First-principles data

HSE06-D3(BJ)//r2SCAN+rVV10 gives the reaction Zn(OCH3)* + F* + CH3OH(g) → Zn(OCH3)2* + HF(g) at a top Zn atom (originally bonded to 4 F and 1 O) on fluorinated wurtzite ZnO(10-10), with 11.9 F per nm² (1.34 nm² cell) (remark: not checked against measurements; the surface is metastable, as it has a lower form) a reaction energy of the ligand's uptake of 0.10 eV.
HSE06-D3(BJ)//r2SCAN+rVV10 gives the reaction Mg(tfac)* + Htfac(g) → Mg(tfac)2* + H* (on O) (tfac = trifluoroacetylacetonate) at a top Mg atom (originally bonded to 5 O) on clean MgO(100) surface (surface area of 1.41 nm² per cell) (remark: not checked against measurements; a state may be metastable; crowded by its periodic images) a reaction energy of the ligand's uptake of -1.37 eV.
rev-vdW-DF2//r2SCAN+rVV10 gives the reaction InCl* + F* + SiCl4(g) → InCl2* + SiFCl3(g) at a top In atom (originally bonded to 6 F) on InF3(01-12) (1.17 nm² cell) (remark: not checked against measurements; a state may be metastable) a reaction energy of the ligand's uptake of -0.52 eV.
HSE06-D3(BJ)//r2SCAN+rVV10 gives the reaction Ti(acac)2* + F* + Sn(acac)2(g) → Ti(acac)3* + SnF(acac)(g) at a top Ti atom (originally bonded to 4 O and 2 F) on fluorinated anatase TiO$_{2}$(101) (10.3 F nm⁻²) (surface area of 1.16 nm² per cell) (remark: not checked against measurements; a state may be metastable; crowded by its periodic images) a reaction energy of the ligand's uptake of 0.49 eV.